First-principles data

r2SCAN predicts that cubic Co$_{3}$Al$_{3}$Si$_{4}$ (cobalt aluminum silicide) (Im$\bar{3}$m) has a lattice constant a of 8.037 Å. HISS gives the (1 1 0) face of monoclinic FeIr$_{2}$Ni$_{8}$ intermetallic (C2/m) (film 10.3 angstroms in thickness) a magnetic moment of 1.2 μB/atom. rev-vdW-DF2 predicts that the (0 1 0) face of orthorhombic TaPd$_{2}$ intermetallic (Immm) (film 7.7 angstroms in thickness) has a calculated band gap of 0.0 eV. HSE06 gives a (100) film of Zr3Ga3Al (about 10 Å thick (on the ordered crystal's own axes), with Ge for the outermost Al) a calculated band gap of 0.0 eV. HSE06 predicts that orthorhombic GdYSc$_{2}$O$_{6}$ (gadolinium yttrium scandium oxide) (Pmn2$_{1}$) has a calculated band gap of 6.2 eV. PET-OMat-S (machine-learned potential) gives IrCo2Pt (R-3m) a volume of 13 Å³/atom. PBEsol gives tetragonal Cr$_{3}$Mn$_{4}$ intermetallic (I4/mmm) (remark: without LO-TO splitting) a highest zone-center phonon of 316 cm-1. HSE06 predicts that germanium on the aluminum site in hexagonal HfCu$_{2}$Al intermetallic (P6$_{3}$/mmc) (1 in every 8 substituted) (remark: doubtful: it includes the strain energy of another functional's geometry) has a substitution energy of 0.1 eV. SOGGA gives arsenic on the sulfur site (site 2 of 3) in orthorhombic Ag$_{2}$GeSbS$_{4}$ (Pmn2$_{1}$) (1 in every 16 substituted) (remark: doubtful: the cells may differ in a second way, such as a distortion that only some of them made, so their differences needn't come from the stated change) a density of states within about 0.4 eV of the Fermi level of 0.157 states/eV per atom. PET-MAD-S 1.6 (machine-learned potential) predicts that the trigonal InAl$_{3}$N$_{2}$P$_{2}$(11$\bar{2}$0) surface (P3m1) (film 7.0 angstroms in thickness) has a surface energy of 0.2 J/m2. r²SCAN+rVV10 predicts that tetragonal TaIr$_{2}$Cu intermetallic (I4/mmm) has a density of states within about 0.4 eV of the Fermi level of 0.516 states/eV per atom. HSEsol predicts that zinc on the gallium site in trigonal Sc$_{3}$GaCN (P$\bar{3}$m1) (1 in every 6 substituted) has a density of states within about 0.4 eV of the Fermi level of 0.402 states/eV per atom. PET-MAD-S 1.6 (machine-learned potential) gives CaMg3C6 (Pm) a bulk modulus of 89 GPa. r2SCAN predicts that tetragonal Ta$_{4}$VC$_{5}$ (tantalum vanadium carbide) (I4/mmm) has a lattice constant a of 3.126 Å and a lattice constant c of 22.04 Å. r²SCAN+rVV10 predicts that a neutral Ga vacancy (14-fold site) in Lu5Ga3O (Fmmm) (36-atom cell) has a density of states within about 0.4 eV of the Fermi level of 0.565 states/eV per atom. PBEsol predicts that monoclinic Ta$_{2}$O$_{5}$ (tantalum oxide) (C2/m) has a bulk modulus of 67 GPa. PBEsol+D3(BJ) gives SnAgAuInBi (P3m1) a calculated band gap of 0.0 eV. revTPSS gives the rhombohedral ordered MgSe$_{0.5}$Te$_{0.5}$(11$\bar{2}$0) surface (R3m) (film 10.9 angstroms in thickness) an ionization potential of 5.8 eV. HSE06 gives the (1 1 1) face of cubic Ra$_{2}$Sn intermetallic (Fm$\bar{3}$m) (film 14.7 angstroms in thickness) a mean distance to the nearest neighbour of 3.750 Å, a distance between the film's outermost nuclei of 12.60 Å and a shortest distance between two atoms of 3.742 Å. HSE06 predicts that the (1 0 0) face of tetragonal FeRh$_{2}$Ge (iron rhodium germanide) (I4/mmm) (film 5.9 angstroms in thickness) has a density of states within about 0.2 eV of the Fermi level of 0.354 states/eV per atom, a spin polarisation near the Fermi level of -17.76 % and a largest spin moment on one atom of 3.607 μB. PBEsol+DMFT predicts that cubic Cu$_{6}$InO$_{8}$Cl (Fm$\bar{3}$m) has a largest lasting moment of a d shell in the paramagnet of 0.430 μB and a largest instantaneous moment of a d shell of 0.895 μB. M06-SX predicts that tetragonal BSi$_{2}$P (I$\bar{4}$2d) has a volume of 15 Å³/atom. r2SCAN predicts that Mn3Co7Pt2 (Pm) has a density of states within about 0.4 eV of the Fermi level of 0.883 states/eV per atom, a spin polarisation near the Fermi level of -38.08 % and a largest spin moment on one atom of 3.394 μB. r2SCAN predicts that the monoclinic ordered GaAs$_{0.5}$Sb$_{0.5}$(0 0 1) surface (P2$_{1}$) (film 10.9 angstroms in thickness) has a work function of 3.9 eV.